Computed values

At the ωB97M-V/SMD//B3LYP-D4 level, F⁻-mediated splitting of SiF3-OSiH3 (SiO2 model cluster) at its Si–O bond under aqueous conditions (6 further explicit waters, etchant at 1 mol/L, associative path) (remark: this method missed its lab check) shows a Gibbs energy barrier at 25 °C (largest rise from the reactants or any minimum reached first) of 30.8 kJ/mol and a log10 of the Eyring rate per bond in s⁻¹ (25 °C, 1 mol/L of etchant) of 7.4.
At the r2SCAN+rVV10 level, the etch step (*O)3Si(CH3) + Cl(g) → (*O)3Si(CH2•) + HCl(g) (Cl• taking H) on single-silanol-terminated (101) surface of α-cristobalite SiO2 with a hydroxyl density of 4.9 nm⁻² (1.63 nm² cell) shows a highest occupied level of the slab (before the step, relative to vacuum) of -7.98 eV, a lowest unoccupied level of the slab (before the step, relative to vacuum) of -1.35 eV and a change in the cell's outward dipole (at the transition state, from the surface before the step) of -0.18 e Å.
According to a mean-field microkinetic model on rev-vdW-DF2 (worse than guessing on published processes), thermal ALD of Cu on Cu(111) from Cu(P(CH3)3)Cp, then chd (doses: 10 Pa for 2 s then 100 Pa for 10 s, with 5 s purges, chd: 1,3-cyclohexadiene) (remark: this model missed its lab check; the precursor already loosens a ligand as it lands; the model has no sink for the precursor's carbon, so any that stays limits growth; no growth of Cu; that may be false, as this functional puts deposition too far uphill) has a net Cu growth per cycle (100 °C) of 0.00 atoms/nm².
According to HSE06-D3(BJ)//r2SCAN+rVV10, the etch step *Hf + *OH + HF(g) + HF(g) → *Hf-F + HF(g) + H2O(g) (HF turning OH into H2O, with a second HF as the proton's relay) on hydroxylated monoclinic HfO2(-111), OH_t = 2.3 nm⁻² and OH_br = 2.3 nm⁻² (t = terminal, br = bridging) (1.31 nm² cell) (remark: not checked against measurements; a better way to the gas may need less; no saddle was found) has an overall barrier (largest rise from any state to a later one, desorption included) of 2.28 eV.
According to r2SCAN + harmonic transition-state theory, a threefold As with two Ga and one As neighbour, carrying a dangling bond, near the interface of Al2O3 on As-terminated GaAs(001) (1.2 Å into the GaAs from interface 1, the upper As-terminated (001) face of GaAs against Al2O3, total charge 0, reaction: As-H → bare As + H in a nearby bond) (remark: one path at one site in one model; the products have a lower arrangement; only H's modes are counted; no tunnelling; not checked against measurements) has a kinetic isotope effect on the reverse rate, hydrogen over deuterium (at 125 °C) of 1.7 and a kinetic isotope effect on the reverse rate, hydrogen over deuterium (at 400 °C) of 1.5.
At the ωB97M-V with measured sublimation enthalpies level, the reaction Ni(EtCp)2(g) + 37/2 O2(g) → Ni(s) + 14 CO2(g) + 9 H2O(g) (remark: this method missed its lab check) shows a reaction enthalpy at 298 K of -80.09 eV.
According to ωB97M-V/C-PCM//B3LYP-D4, Si–H bond cleavage in Si(SiH3)3-H (Si cluster model) by H2O in aqueous solution (4 further explicit waters, in pure water, associative path) (remark: this method missed its lab check) has a Gibbs energy barrier at 25 °C (largest rise from the reactants or any minimum reached first) of 141.4 kJ/mol and a log10 of the Eyring rate per bond in s⁻¹ (25 °C, in pure water) of -12.0.
At the PBEsol level, N-substituted o-HfO2 (Pca2₁, polar) with N on 3.12% of anion sites and compensating vacancies on 1.56% of O sites ((111) film at 0% biaxial strain, Hf32O61N2 cell, lowest unconstrained path found for polarization reversal in 32 formula units) (remark: not checked against measurements) shows a switching barrier of 52.4 meV per formula unit.
At the r2SCAN level, Br migration by the interstitial mechanism in VSi2 (space group P6222) (at rest Br takes a site of Si and pushes that atom out, at the highest saddle for diffusion within the (001) plane, Br next to 3 V and 2 Si, host Si displaced off the lattice sites) (remark: rough, from a coarse k-mesh) shows a relaxation volume of 34.9 Å³.
At the r2SCAN+rVV10 level, a surface N atom (bonded to 3 Ti, and to Ga of the adsorbate; level with the adsorbate-free surface's top heavy atom) beside the adsorbed product of the step N-H* + GaMe3 → N-GaMe2* + CH4 on TiN(111) with a full NH adlayer extending the nitrogen sublattice (coverage 1.08 per nm²) (remark: an idealized termination; the product may have lower forms) shows a shortest bond length N-Ti of 1.95 Å, a longest bond length N-Ti of 2.04 Å and a bond length N-Ga (to the adsorbate) of 1.95 Å.
At the transition-state theory on PBEsol with r2SCAN+rVV10's prefactor level, an isolated Ru adatom on Mo(110) with 25% Cu in the top layer (remark: not checked against measurements; the added element's arrangement is assumed; the prefactor is assumed, and may be tenfold off) shows a rate per path of exchange with a surface atom (25 °C) of 0.00014 s⁻¹, a rate per path of exchange with a surface atom (100 °C) of 0.24 s⁻¹, a rate per path of exchange with a surface atom (250 °C) of 1200 s⁻¹ and a rate per path of exchange with a surface atom (400 °C) of 130000 s⁻¹.
At the harmonic transition-state theory on optB88-vdW//rev-vdW-DF2 level, the splitting of adsorbed cod into adsorbed cyclo[CCH2CH2CHCHCH2CH2CH] and adsorbed H on Ir(100) (cod: 1,5-cyclooctadiene) (remark: the same calculation in rev-vdW-DF2 missed its lab check on barriers) shows a log10 of the forward rate constant in s⁻¹ (200 °C) of 8.5, a log10 of the forward rate constant in s⁻¹ (300 °C) of 9.3, a log10 of the forward rate constant in s⁻¹ (400 °C) of 9.9, a log10 of the backward rate constant in s⁻¹ (300 °C, per site at unit coverages) of 7.2 and a log10 of the reaction probability per collision from the gas (300 °C) of 0.0.
According to r2SCAN, the 12 In atoms in amorphous InGaZnO_x (In/Ga/Zn molar ratio 1/4/1) (defect-free, quenched sample 5) (remark: not checked against measurements; a learned potential made the glass) has a mean initial-state In 1s binding-energy shift (of the 7 bonded to 5 O, relative to the mean of all) of 0.20 eV and a mean initial-state In 1s binding-energy shift (of the 4 bonded to 6 O, relative to the mean of all) of -0.23 eV.
According to r2SCAN, cadmium telluride (space group F-43m) (in shear on (110) along [1-10], other stresses relaxed) has a distance between the Cd-Te neighbours that the load stretches most (at 0% shear strain) of 2.838 Å, a distance between the Cd-Te neighbours that the load stretches most (at 1.4% shear strain) of 2.838 Å, a distance between the Cd-Te neighbours that the load stretches most (at 3.5% shear strain) of 2.838 Å, a distance between the Cd-Te neighbours that the load stretches most (at 7% shear strain) of 2.838 Å, a distance between the Cd-Te neighbours that the load stretches most (at 10.5% shear strain) of 2.839 Å and a distance between the Cd-Te neighbours that the load stretches most (at 14% shear strain) of 2.840 Å.
According to rev-vdW-DF2, HCOOH(ads) → HCOO(ads) + H(ads) on Ru(0001) at a F precoverage of 11.8 nm⁻² (1.02 nm² cell) has a O-H distance in the transition state (breaking bond) of 1.37 Å, a magnitude of the transition state's imaginary frequency (rigid slab) of 955 cm-1, a net Bader charge on the adsorbate in the transition state of -0.15 e and a zero-point correction to the forward barrier of -0.18 eV.
According to HSE06, Si_Ga-Si_Ga in gallium(III) phosphide (charge +1, spin 1/2, about C2v symmetry, nucleus: Ga with 4 P at 2.35 to 2.37 Å, 7.66 Å from the atom with the most spin, mean of 2 alike) has a net spin on the atom (in its Voronoi cell) of 0.015 electrons, a net s spin on the atom (in its PAW sphere) of 0.005 electrons, a net p spin on the atom (in its PAW sphere) of 0.005 electrons and a net d spin on the atom (in its PAW sphere) of 0.002 electrons.
At the HISS level, the V_S + 2H defect close to the a-SiO2/1L-MoS2 interface (1.5 Å into the monolayer MoS2 from interface 1) (remark: one site in one model; shallow levels aren't counted) shows a stable charge with the Fermi level at the VBM of monolayer MoS2 of 2 e and a stable charge with the Fermi level at the CBM of monolayer MoS2 of -1 e.
At the r2SCAN ΔSCF on HSE06 geometries level, an N atom (bonded to 1 O at 1.49 Å and 2 Ga at 1.94 to 1.95 Å; bonded to the added O; 1.0 Å into the GaN from the interface at the Ga face (0001) of GaN) at a Ga dangling bond (backed by three N) with added O (charge +1; 0.3 Å into the GaN from the interface at the Ga face (0001) of GaN) in a stack of SiO2 on polar GaN surfaces (remark: atoms' shifts narrowly missed their lab check; one small model of the interface) shows a core-level N 1s binding-energy shift (relative to the mean line inside the GaN without the defect) of 2.08 eV.
At the r2SCAN level, a Zn atom (bonded to 4 O; 3.36 Å from the defect) at an O vacancy holding one H (charge -1; as H on metal; the missing O was bonded to 1 Ga and 2 Zn; nearest metals Zn at 1.2 Å, Zn at 1.8 Å, Ga at 1.9 Å, Zn at 3.3 Å and Ga at 3.8 Å) in InGaZnO4 in a low-density amorphous state at 5.53 g/cm³ (remark: not checked against measurements; a learned potential made the glass; it may ionize in a larger cell; metals trap two of the electrons, and in HSE06 such forms are almost never as stable as charge +1; without the cell's charged background, about 0.2 eV higher per unit of positive charge; with the core hole its sign may differ) shows an initial-state Zn 1s binding-energy shift (relative to its element's mean in the defect-free film) of -0.02 eV and an initial-state Zn 1s binding-energy shift (relative to the same atom without the defect) of -0.28 eV.
According to binary-encounter-Bethe (BEB) theory on G0W0 levels//ωB97X-D3(BJ), gaseous V(O)H2 (name: dihydridooxovanadium) (remark: not checked against measurements) has a peak total electron-impact ionization cross section of 6.36 Å² and an electron energy at the peak of the ionization cross section of 84 eV.
According to HSE06, a V_Si defect in the near-interface region of SiO2-on-Si0.75Ge0.25(001) with Si0.75Ge0.25 pseudomorphically strained to Si (0.9 Å into the Si0.75Ge0.25 from interface 1, at a site bonded to 2 O + 2 Si, Fermi level at the VBM of Si0.75Ge0.25, against Si) (remark: one site in one model; the defect moves or rebonds away from this site; includes a wider rearrangement of the stack; not checked against measurements) has a formation energy (charge -1) of 2.25 eV.
At the HSE06 level, Os_Ti in rutile (titania) (charge +3, spin 1/2, about D2h symmetry, nucleus: O with 1 Os at 1.84 Å and 2 Ti at 2.14 to 2.15 Å, 1.84 Å from the atom with the most spin, mean of 2 alike) shows an isotropic ¹⁷O hyperfine coupling a of 1.81 MHz, an axial ¹⁷O hyperfine coupling b (A∥ = a + 2b) of 2.26 MHz, a quadrupole coupling eQVzz/h of ¹⁷O of -1.97 MHz, a field-gradient asymmetry η of 0.03, a net spin on the atom (in its Voronoi cell) of -0.019 electrons and a net p spin on the atom (in its PAW sphere) of -0.021 electrons.
At the DD-r2SCAN level, N on O's site in alpha-quartz GeO2 (space group P3121) (net spin 1 μB at charge 0 and 0 μB at charge -1) shows a mass-weighted displacement ΔQ between the charge states (0/-1) of 2.62 amu^½ Å and a largest displacement of an atom between the charge states (0/-1) of 0.17 Å.
At the B3LYP-D4/C-PCM with no outer waters level, [Sr(C2H5O7P2)(H2O)7]⁻ dissolved in water (dodecahedral, singlet, ligand bound by 1 phosphoryl O, protonated at alcohol O and phosphoryl O; ligand, in any protonation state: 1-hydroxyethane-1,1-diphosphonate) shows a bond length from Sr to the ligand's phosphoryl O of 2.517 Å, a shortest bond length from Sr to water of 2.604 Å and a longest bond length from Sr to water of 2.847 Å.
According to PBEsol, polar Pca2₁ ZrO2 with cation-site fractions of 6.25% Ba and 6.25% W (stress-free, one quasi-random Zr28Ba2W2O64 cell, uniform polarization reversal with the polar and spacer layers swapping roles) (remark: not checked against measurements) has a switching barrier of 13.8 meV per formula unit, an energy of the reversed state relative to the start, with the dopants left in place of -9.0 meV per formula unit and a spontaneous polarization (half the charge switched along c) of 49.2 μC/cm².
At the DD-r2SCAN level, Ga on Hf's site next to a vacancy of O in HfZrO4 (space group Pc) (on the O site with 2 Hf + 1 Zr neighbours at a mean 2.11 Å, net spin 0 μB at charge -1 and 1 μB at charge -2) (remark: such values missed their lab check) shows a relaxation energy (charge -1, from the geometry of charge -2) of 0.94 eV, a Huang Rhys factor (charge -1, from the geometry of charge -2) of 32, an effective phonon energy (charge -1, along the -1/-2 configuration coordinate) of 23 meV, a relaxation energy (charge -2, from the geometry of charge -1) of 0.91 eV, a Huang Rhys factor (charge -2, from the geometry of charge -1) of 37 and an effective phonon energy (charge -2, along the -1/-2 configuration coordinate) of 18 meV.
According to HSE06, Mg_Al-C_Al in alpha-aluminium oxide (space group R-3c) (charge +1, spin 1/2, about C1 symmetry, nucleus: Al with 6 O at 1.86 to 1.96 Å, 1.91 Å from the atom with the most spin) (remark: the isotropic part lacks core polarization) has an isotropic ²⁷Al hyperfine coupling a of -16.2 MHz and an axial ²⁷Al hyperfine coupling b (A∥ = a + 2b) of 1.09 MHz.
According to PW6B95-D3(BJ)//ωB97X-D3(BJ), the gas-phase abstraction Ir(Me-amd)(CO)2 + OH → Ir(CH3NC(CH2)NCH3)(CO)2 + H2O (Me-amd: N,N'-dimethylacetamidinate) (remark: the same calculation in ωB97M-V missed its lab check on transition metals' reaction enthalpies) has a reaction enthalpy at 298 K of -92.6 kJ/mol.
According to HSE06, Si on C's site next to interstitial H in 4H-SiC (space group P63mc) (on the hexagonal site of C, net spin 1 μB at charge 0 and 0 μB at charge -1, in a metastable form at charge -1) (remark: one charge is never the lowest (negative U); such values missed their lab check) has an emission width at 0 K (hole capture at charge -1) of 0.49 eV.
At the ωB97X-D3(BJ) level, the gas-phase protolysis Pt(CH3)CpCl2 + HCl → PtCpCl3 + CH4 shows a Pt-Cl distance (new bond in the first product) of 2.30 Å, a Pt-Cl Mayer bond order (new bond in the first product) of 0.83, a Hirshfeld charge on the Pt in the first product of 0.52 e, a H-C distance (new bond in the second product) of 1.10 Å and a H-C Mayer bond order (new bond in the second product) of 1.00.
At the G0W0@ωB97X-D3(BJ)//ωB97X-D3(BJ) level, gaseous Ru(CO)3(thf) (name: tricarbonyl(tetrahydrofuran)ruthenium) (remark: not checked against measurements) shows a binding energy of occupied level 13 (counted from the highest, with levels of like energy grouped) of 15.1 eV, a binding energy of occupied level 14 (counted from the highest, with levels of like energy grouped) of 15.4 eV, a binding energy of occupied level 15 (counted from the highest, with levels of like energy grouped) of 15.8 eV, a binding energy of occupied level 16 (counted from the highest, with levels of like energy grouped) of 16.1 eV, a binding energy of occupied level 17 (counted from the highest, with levels of like energy grouped) of 17.9 eV and a binding energy of occupied level 18 (counted from the highest, with levels of like energy grouped) of 18.0 eV.
According to PBEsol ΔSCF on r2SCAN geometries, V_B-Si_B in c-boron nitride (charge -2, atom: N with 2 B at 1.46 Å and 1 Si at 1.61 Å, 1.6 Å from the defect) (remark: such values missed their lab check) has a core-level N 1s binding-energy shift (relative to the perfect crystal) of -3.09 eV.